First-principles data

[scalar-relativistic r2SCAN] isolated neutral Zr–Hg atom pair, lowest electronic state found, spin-unrestricted: mean-square total spin ⟨S²⟩ at a distance of 1.4 Å = 6.01, mean-square total spin ⟨S²⟩ at a distance of 1.5 Å = 6.01, mean-square total spin ⟨S²⟩ at a distance of 1.6 Å = 6.01, mean-square total spin ⟨S²⟩ at a distance of 1.8 Å = 6.01, mean-square total spin ⟨S²⟩ at a distance of 2 Å = 6.01, mean-square total spin ⟨S²⟩ at a distance of 2.2 Å = 6.01
[RPBE ΔSCF on r2SCAN+rVV10 geometries] Ir(111)-(2×2) with 0.25 ML of O in fcc sites, C atom (in C6H15O3Si; bonded to 2 H, O and C; C-O 1.45 Å, C-C 1.51 Å) of reacted Si(OEt)4 (split into C6H15O3Si (on Ir and O) and C2H5O (on Ir)), coverage 0.98 per nm² (remark: not checked against measurements; other products may be lower): core-level C 1s binding-energy shift (relative to C bonded to 2 H, O and C in gaseous Si(OEt)4, after adding the adsorbate-free surface's work function) = -0.68 eV
[r2SCAN on r2SCAN+rVV10 geometries] amorphous SiO₂ with 4.1 OH groups/nm², Si atom (in Cl2HOSi; bonded to O and 2 Cl, and to O of the surface) of the adsorbed product of the step O-SiCl3* + H2O → O-SiCl2(OH)* + HCl (earlier: SiCl4 binds at O-H and loses Cl as HCl), coverage 0.69 per nm² (remark: one small patch, and a learned potential made the glass; the surface is metastable, as it has a lower form; the product may have lower forms): Q_Bader of Si (ground state) = 3.08 e, atoms-in-molecules (AIM) charge on Si with the core vacancy present and its charge counted = 2.95 e, gain in QTAIM electron population of the adsorbate due to the core hole (exaggerates the charge transfer) = 0.23
[HSE06 on r2SCAN geometries] amorphous InGaZnO₄ generated with a cooling rate of 270 K/ps, O atom (bonded to 1 In and 2 Ga; 3.98 Å from the defect) at interstitial H (charge -1; as a hydroxyl; nearest metals Zn at 2.1 Å, Ga at 2.3 Å, Ga at 2.5 Å, In at 2.9 Å and In at 3.2 Å) (remark: such values missed their lab check; a learned potential made the glass; metals trap two of the electrons, and in HSE06 such forms are almost never as stable as charge +1; includes a lasting rearrangement of the glass; the sign means little, as η is near 1): oxygen-17 quadrupolar coupling C_Q = -4.27 MHz
[r²SCAN] amorphous In-Ga-O with In:Ga = 1:2, Ga atom (bonded to 6 O; to 5 O without the defect; 4.00 Å from the defect) at an O vacancy holding two H (charge +2; as one H on metal and a hydroxyl; the missing O was bonded to 1 In and 2 Ga; nearest metals Ga at 1.8 Å, In at 2.1 Å, Ga at 2.2 Å, In at 3.3 Å and Ga at 3.6 Å) (remark: such values missed their lab check; a learned potential made the glass; the structure isn't a minimum in HSE06): ⁷¹Ga C_Q = -8.7 MHz, electric-field-gradient (EFG) asymmetry η = 0.85
[HSE06 + Boltzmann transport with a constant mean free path] Cu₂Cd Laves phase in P6₃/mmc, r2SCAN structure (remark: the same calculation in r2SCAN missed its lab check): nH(295 K) from the magnitude of the mean Hall coefficient = 18.1 ×10²² cm⁻³, Hall mobility per nm of mean free path at 295 K = 0.370 cm² V⁻¹ s⁻¹
[rev-vdW-DF2] (0001)-oriented β-Si₃N₄ with 6.0 NH₂ and 6.0 NH surface species per nm², band of the twist of NH2 bonded to two Si (mixed with the Mo-N stretch of N bonded to Mo and Si; Si-N stretch of N bonded to Mo and Si; the lower in wavenumber of 2 such; one mode per cell) at the reacting site after the step N-MoF5* + N2H4 → N-MoF4(NHNH2)* + HF (earlier: MoF6 binds at N-H and loses F as HF; one surface proton had also moved), 1.5 nm² cell (remark: not checked against measurements; the product may have lower forms): IR intensity per cell with the field normal to the surface = 190 km/mol
[DD-RSH-CAM] α-aluminium oxide, Cuᵢ (remark: this charge state isn't settled): shortest Cu–O separation, defect charge -2 = 2.03 angstrom
[r2SCAN+rVV10] RuCp2 adsorbed on bare rutile TiO2(110), coverage 0.87 per nm², intact: distortion energy of the surface on adsorption = 0.09 eV, adsorbate distortion energy = 0.02 eV, interaction energy of the strained adsorbate and surface in the distortion/interaction analysis = -0.99 eV, nonlocal dispersion contribution to the adsorption energy = -0.50 eV
[ωB97M-V//ωB97X-D3(BJ)] gaseous Te(NMe2)⁺, singlet, cation of: (dimethylamido)tellurium (remark: spin-contaminated): S–T gap E_triplet − E_singlet (without ZPVE) = 0.15 eV
[ωB97M-V//ωB97X-D3(BJ)] the gas-phase dissociative ionization e⁻ + PHBr → PH⁺ + Br + 2 e⁻ (remark: not checked against measurements): 0 K thermochemical threshold energy = 12.69 eV
[RPBE on r2SCAN+rVV10 geometries] lone ruthenium adatom on suspended monolayer graphene with a carbon monovacancy (remark: not checked against measurements; leaving the opening costs more): through-plane migration barrier across the sheet from the landing site = 4.18 eV
[HSE06 on r2SCAN geometries] non-crystalline In–Ga–Zn oxide with [In]:[Ga]:[Zn] = 3:1:2, O atom (bonded to 2 In, 1 Ga and 1 Zn; 3.97 Å from the defect) at an O vacancy (charge +2; the missing O was bonded to 4 In; nearest metals In at 2.0 Å, In at 2.3 Å, In at 2.4 Å, In at 2.4 Å and Ga at 3.3 Å) (remark: such values missed their lab check; a learned potential made the glass; includes a lasting rearrangement of the glass): oxygen-17 quadrupolar coupling C_Q = 3.62 MHz
[HSE] diamond-cubic Ge in Fd-3m, interstitial O next to interstitial O, at the measured lattice, charge 0, Cs symmetry: average O–Ge bond length (2 bonds) for the second of the defect's two O atoms (64-site supercell, single k-point) = 1.779 angstrom, average distance between one of the two defect O atoms and 2 neighboring Ge atoms (64-site supercell, single k-point) = 1.776 angstrom
[r²SCAN] S at the Mo Σ3 (111) symmetric tilt GB with [11̄0] tilt axis (bcc), one solute atom per 0.69 nm² (remark: not checked against measurements): E(solute at its most stable site on either fracture surface) − E(solute on a substitutional site in bulk Mo) = -4.32 eV
[B2GP-PLYP-D3(BJ)//ωB97X-D3(BJ)] gaseous ZnEt(NMe2), name: (dimethylamido)(ethyl)zinc (remark: not checked against measurements; a structure keeps a stray imaginary mode): first adiabatic ionization energy = 7.26 eV